{"formula": "Ru(10-15) with adsorbed CH3C(C)CHC(CH2)CH2", "xc": "rev-vdW-DF2", "net charge of the adsorbed species by Bader analysis [e]": -0.89, "ΔΦ upon adsorption (1 adsorbate per 1.35 nm²) [eV]": -0.53, "top harmonic vibrational frequency of the adsorbed species [cm⁻¹]": 3118}
{"formula": "Mo(N(CH3)2)3 adsorbed on Mo(321)", "xc": "rev-vdW-DF2", "net charge of the adsorbed species by Bader analysis [e]": -0.83, "ΔΦ upon adsorption (1 adsorbate per 1.67 nm²) [eV]": -0.88, "top harmonic vibrational frequency of the adsorbed species [cm⁻¹]": 3098}
{"formula": "AlH(CH3) on Al/Ni-terminated NiAl(110) with 8.5 preadsorbed CO per nm²", "case": "A = 0.94 nm²", "xc": "rev-vdW-DF2", "remark": "the layer rearranges into a higher form than its reference, and a lower one may exist", "net charge of the adsorbed species by Bader analysis [e]": 1.09, "ΔΦ (after minus before adsorption) [eV]": -0.35, "top harmonic vibrational frequency of the adsorbed species [cm⁻¹]": 3021}
{"formula": "AlH3Cl adsorbed on Al-terminated RuAl(100)", "xc": "rev-vdW-DF2", "net charge of the adsorbed species by Bader analysis [e]": -1.22, "ΔΦ upon adsorption (1 adsorbate per 1.07 nm²) [eV]": 0.54, "top harmonic vibrational frequency of the adsorbed species [cm⁻¹]": 1372}
{"formula": "AlI3 adsorbed on the clean Cu(111) surface", "case": "not dissociated, surface concentration 1.14E14 cm-2", "xc": "r2SCAN+rVV10", "remark": "partly dissociated, with a bond stretched by over 18%", "net charge of the adsorbed species by Bader partitioning [e]": 0.14, "change in surface work function due to the adsorbate [eV]": -0.08}
{"formula": "MeOH adsorbed on θ-TaN(0001), with a full layer of NH in the places of the next N", "case": "coverage 1.12 per nm², intact", "xc": "r2SCAN+rVV10", "remark": "an idealized termination", "net charge of the adsorbed species by Bader partitioning [e]": -0.03, "change in surface work function due to the adsorbate [eV]": 0.40}
{"formula": "Mo(CO)6 adsorbed on TiN(111) whose next N layer is made up entirely of O, with one H per three O, attached to O", "case": "not dissociated, surface concentration 1.08E14 cm-2", "xc": "r2SCAN+rVV10", "remark": "an idealized termination", "net charge of the adsorbed species by Bader partitioning [e]": 0.01, "change in surface work function due to the adsorbate [eV]": -0.34}
{"formula": "Al(NMe2)3 adsorbed on bare Ir(111)", "case": "not dissociated, surface concentration 0.98E14 cm-2", "xc": "r2SCAN+rVV10", "net charge of the adsorbed species by Bader partitioning [e]": 0.59, "change in surface work function due to the adsorbate [eV]": -1.41}
{"formula": "atomic H adsorbed on fluorinated monoclinic HfO2(001), with 7.6 bridging F per nm²", "case": "coverage 0.95 per nm²", "xc": "r2SCAN+rVV10", "remark": "one of several forms of this termination; the surface is metastable, as it has a lower form", "net charge of the adsorbed species by Bader partitioning [e]": 0.61, "vacuum-level change caused by the adsorbate [eV]": -0.66, "absolute Hirshfeld spin moment of the adsorbate [μ_B]": 0.00}
{"formula": "CH3NH adsorbate on a Si/Ti-terminated (131) slab of C54-type TiSi2 (bulk axes a < b < c)", "xc": "rev-vdW-DF2", "net charge of the adsorbed species by Bader analysis [e]": -0.72, "ΔΦ upon adsorption (1 adsorbate per 1.11 nm²) [eV]": -0.43, "top harmonic vibrational frequency of the adsorbed species [cm⁻¹]": 3347}
{"formula": "CH2OH adsorbed on Rh(111) precovered with 6.0 Cl per nm²", "case": "1.01 nm² cell", "xc": "rev-vdW-DF2", "net charge of the adsorbed species by Bader analysis [e]": -0.02, "ΔΦ (after minus before adsorption) [eV]": -0.06, "top harmonic vibrational frequency of the adsorbed species [cm⁻¹]": 3117}
{"formula": "CH3CO adsorbed at the (011) face of IrSi with Si termination (axis convention b < a < c)", "xc": "rev-vdW-DF2", "net charge of the adsorbed species by Bader analysis [e]": -0.57, "ΔΦ upon adsorption (1 adsorbate per 1.57 nm²) [eV]": -0.27, "top harmonic vibrational frequency of the adsorbed species [cm⁻¹]": 3057}
{"formula": "NH2 adsorbed on α-cristobalite SiO2(101) with 2.4 OSiMe3 and 2.4 OH per nm²", "case": "coverage 0.61 per nm², intact", "xc": "r2SCAN+rVV10", "remark": "one of several forms of this termination; at best metastable, as a reacted form is lower in r2SCAN+rVV10", "net charge of the adsorbed species by Bader partitioning [e]": 0.04, "vacuum-level change caused by the adsorbate [eV]": -0.19, "absolute Hirshfeld spin moment of the adsorbate [μ_B]": 0.94}
{"formula": "ZnCl2 on the wurtzite ZnO(10-10) facet, hydroxylated with 3.0 terminal and 3.0 bridging OH per nm² and carrying 3.0 H2O per nm²", "case": "not dissociated, surface concentration 0.75E14 cm-2", "xc": "r2SCAN+rVV10", "remark": "a bond of the surface opens", "net charge of the adsorbed species by Bader partitioning [e]": -0.11, "vacuum-level change caused by the adsorbate [eV]": 0.75}
{"formula": "ZrCp(NMe2)3 adsorbed on Si(110), with one H on each top Si atom", "case": "not dissociated, surface concentration 0.80E14 cm-2", "xc": "r2SCAN+rVV10", "net charge of the adsorbed species by Bader partitioning [e]": 0.00, "vacuum-level change caused by the adsorbate [eV]": -0.15}
{"formula": "W(110) with adsorbed CNH", "xc": "rev-vdW-DF2", "net charge of the adsorbed species by Bader analysis [e]": -1.32, "ΔΦ upon adsorption (1 adsorbate per 1.14 nm²) [eV]": -0.34, "top harmonic vibrational frequency of the adsorbed species [cm⁻¹]": 3273}